DFT results

Task: estimate the DFT-r2SCAN result for NaInHfF6 (P312).
Answer: formation energy -3.32 eV/atom

Q: What does DFT-r2SCAN give for orthorhombic AuSi (No. 62)?
A: The formation energy is 0.12 eV/atom.

Q: What does rev-vdW-DF2 give for orthorhombic MoV (No. 74) (remark: doubtful: it includes the strain energy of another functional's geometry)?
A: The formation energy is -0.13 eV/atom.

Q: What does PET-OMat-S (machine-learned potential) give for tetragonal C3Nb2Ta (No. 129)?
A: The formation energy is -0.56 eV/atom.

Q: What does WC give for Ta2GeC (P63/mmc)?
A: The formation energy is -0.58 eV/atom.

Q: What does DFT-r2SCAN give for tetragonal AgAs2In3S2 (No. 115)?
A: The formation energy is -0.47 eV/atom.

Task: estimate the PET-OMat-S (machine-learned potential) result for tetragonal AgPtTi (No. 107).
Answer: formation energy -0.52 eV/atom

Task: estimate the WC result for CaAgGa3 (I-4m2).
Answer: formation energy -0.41 eV/atom

Task: estimate the PET-MAD-S 1.6 (machine-learned potential) result for tetragonal Re3Ti5 (No. 123).
Answer: formation energy -0.41 eV/atom

Task: estimate the PBEsol+D3(BJ) result for tetragonal Li2O4SrTi (No. 121).
Answer: formation energy -2.82 eV/atom

Task: estimate the MACE-MPA-0 (machine-learned potential) result for TiHfCN (P4mm).
Answer: formation energy -1.37 eV/atom

Q: What does DFT-HSE06 give for orthorhombic B2CrRe (No. 38)?
A: The formation energy is -0.11 eV/atom.